DFT results

wurtzite gallium(III) nitride (P63mc), (Li_{Ga} + Mg_{Ga}) complex by r²SCAN => pair binding energy (energy released on pairing) for (Li_{Ga}-Mg_{Ga})^- from Li_{Ga}^0 + Mg_{Ga}^- 0.08 eV, pair binding energy (energy released on pairing) for (Li_{Ga}-Mg_{Ga})^2- from Li_{Ga}^- + Mg_{Ga}^- -0.24 eV, pair binding energy (energy released on pairing) for (Li_{Ga}-Mg_{Ga})^3- from Li_{Ga}^2- + Mg_{Ga}^- -0.98 eV
cubic double perovskite TaScBa2O6, v_{O} center, at the defect's most favorable μ limit by r2SCAN with HSE06 band edges (remark: further charges may be stable) => defect formation energy at the valence band maximum (q = +2) -5.97 eV, defect formation energy at the valence band maximum (q = +1) -2.73 eV, defect formation energy at the valence band maximum (q = 0) 1.43 eV
double perovskite FeCa2SbO6 by r2SCAN+U => formation energy from the elements -2.5 eV/atom
rhombohedral AlBiO3, Sn_{Bi} center by HSE06 => transition level (+/−) above Ev 2.32 eV, transition level (+/−) below Ec 1.82 eV
Bi2CuZr6 (P-62m), (0001) facet, Zr3Cu termination above Zr3Bi2 by r²SCAN => work function 3.4 eV
monoclinic strontium metaniobate, (012) facet, 2 O termination above SrO2 by r²SCAN => surface energy γ 0.8 J/m2
Cs2RbFeC6N6 (P21/c), (010) facet, N (out of CN2) termination above CN (out of CN2), C, Cs, N, C, RbFe, C, N, Cs, C, CN2, CN2 and C, from the bulk band edges by r²SCAN => ionisation energy 6.7 eV
cubic magnesium dioxide, Cl_{O} center by r2SCAN with HSE06 band edges => donor level (+/0) above Ev 2.03 eV, donor level (+/0) below Ec 4.33 eV, acceptor level (0/−) above Ev 3.39 eV, acceptor level (0/−) below Ec 2.96 eV
anatase titania, O vacancy migration, charge state +2 by HSE06 (remark: not checked against measurements) => activation energy for one hop over the second-shortest distance (2.79 Å) 1.45 eV
cotunnite hafnium dioxide (Pnma), Hf_{i} center by r2SCAN with HSE06 band edges (remark: further charges may be stable) => transition level (4+/3+) above Ev 2.58 eV, transition level (4+/3+) below Ec 2.40 eV, triple donor level (3+/2+) above Ev 2.94 eV, triple donor level (3+/2+) below Ec 2.04 eV
HfRu2Si (Fm-3m), (110) facet, HfRu2Si termination above HfRu2Si, from the bulk band edges by HSE06 => ionisation energy 3.8 eV
boron disulfide (BS2) (P21/c), N_{S} center, 4e position (0.24, 0.03, 0.27), grown under conditions most conducive to this defect by r2SCAN+rVV10 with HSE06 band edges => midgap formation energy 2.19 eV